{"compound": "tetragonal Ni2Fe2Mn", "space_group": "I4mm", "system": "+1% uniaxial strain along [001]", "method": "PBE", "remark": "doubtful", "magnetic moment [μB/atom]": 0.7}
{"compound": "ZrVS4", "system": "two-dimensional crystal", "method": "PBEsol", "magnetic moment [μB/atom]": 0.2}
{"compound": "ZrCrN2", "space_group": "P4/mmm", "method": "PBEsol", "magnetic moment [μB/atom]": 0.7}
{"compound": "rhombohedral Ru2BiScO6", "space_group": "R3", "method": "r2SCAN+rVV10", "magnetic moment [μB/atom]": 0.2}
{"compound": "hexagonal AlMn2V2B3", "space_group": "P63/mmc", "method": "PBE", "magnetic moment [μB/atom]": 0.4}
{"compound": "cubic AgCr2Te4", "space_group": "Fd-3m", "system": "-0.5% biaxial strain in the (001) plane", "method": "vdW-DF-cx", "magnetic moment [μB/atom]": 0.8}
{"compound": "Co", "space_group": "Fm-3m", "system": "spins alternating (111) planes", "experiment": "Co (fcc, Fm-3m): saturation moment per atom 1.7 μB (bulk phase value)", "method": "MS2", "magnetic moment [μB/atom]": 0.0}
{"compound": "orthorhombic Co4Pd2PtMn", "space_group": "Pmmm", "method": "PBE", "magnetic moment [μB/atom]": 1.4}
{"compound": "hexagonal ReMoS2Se2", "space_group": "P-6m2", "method": "PBE", "magnetic moment [μB/atom]": 0.1}
{"compound": "orthorhombic CuCoFe2", "space_group": "Cmmm", "method": "PBE", "magnetic moment [μB/atom]": 1.7}
{"compound": "orthorhombic Cu3Mn", "space_group": "Cmmm", "system": "-0.75% uniaxial strain along [010]", "method": "PBEsol", "remark": "not the ground state", "magnetic moment [μB/atom]": 0.9}
{"compound": "PtRu2CoSi4", "space_group": "Pm", "method": "MS2", "magnetic moment [μB/atom]": 0.0}
{"compound": "orthorhombic VInSrO4", "space_group": "Pnma", "method": "r2SCAN", "magnetic moment [μB/atom]": 0.3}
{"compound": "Cs2Cu2Cl3I3", "space_group": "Cm", "method": "LAK", "magnetic moment [μB/atom]": 0.2}
{"compound": "tetragonal TiNbO4", "space_group": "I-4m2", "method": "r2SCAN", "magnetic moment [μB/atom]": 0.1}
{"compound": "tetragonal Ni4Fe2GeSi", "space_group": "P4/mmm", "system": "+1% biaxial strain in the (001) plane", "method": "LDA", "magnetic moment [μB/atom]": 0.6}
{"compound": "Co6Pd", "space_group": "C2/m", "method": "PBE", "magnetic moment [μB/atom]": 1.5}
{"compound": "orthorhombic PtFe3B4", "space_group": "Imm2", "system": "on the lattice of Fe3NiB4", "method": "PBE", "magnetic moment [μB/atom]": 0.4}
{"compound": "orthorhombic Sn7Ir2Fe", "space_group": "Fmm2", "method": "PBE", "magnetic moment [μB/atom]": 0.0}
{"compound": "tetragonal TiCsICl2", "space_group": "P4/mmm", "system": "-0.75% uniaxial strain along [100]", "method": "LDA (VWN)", "magnetic moment [μB/atom]": 0.4}
{"compound": "MnTe", "space_group": "P63/mmc", "system": "+4.5% shear strain between [11-20] and [0001]", "method": "PBEsol", "magnetic moment [μB/atom]": 0.0}
{"compound": "orthorhombic Ni6Pt3Fe2Mn", "space_group": "Pmm2", "method": "PBE", "magnetic moment [μB/atom]": 1.2}
{"compound": "cubic tetrairon nitride", "space_group": "Pm-3m", "system": "on the lattice of V4N", "experiment": "unstrained Fe4N (γ', Pm-3m): saturation moment per atom 1.76 μB (low temperature)", "method": "BLYP", "magnetic moment [μB/atom]": 2.1}
{"compound": "tetragonal NbRuSr2O6", "space_group": "I4/m", "system": "-3% uniaxial strain along [110]", "method": "PBEsol", "magnetic moment [μB/atom]": 0.1}
{"compound": "Mn2SeO6", "space_group": "P42/mnm", "method": "r2SCAN", "magnetic moment [μB/atom]": 0.9}
{"compound": "SbVSe4", "system": "sheet, +1.6% uniaxial strain in its plane, at right angles to a shortest lattice vector, other dimensions held", "method": "LDA", "magnetic moment [μB/atom]": 0.0}
{"compound": "manganese phosphorus trisulfide", "system": "two-dimensional crystal, +1.5% biaxial strain in its plane", "method": "HSEsol", "magnetic moment [μB/atom]": 1.0}
{"compound": "BaCoSnS4", "space_group": "I-4", "method": "PBE", "magnetic moment [μB/atom]": 0.4}
{"compound": "monoclinic Ni2CoFe5B8", "space_group": "Pm", "system": "-1% uniaxial strain along [100]", "method": "PBEsol", "magnetic moment [μB/atom]": 0.2}
{"compound": "monoclinic Fe2Li7CsO6", "space_group": "C2/m", "method": "PBE+U", "magnetic moment [μB/atom]": 0.0}
{"compound": "tetragonal Mn2Sr2BaO7", "space_group": "I4/mmm", "method": "r2SCAN", "magnetic moment [μB/atom]": 0.5}
{"compound": "CsCl-type CdGd", "method": "LDA", "magnetic moment [μB/atom]": 3.7}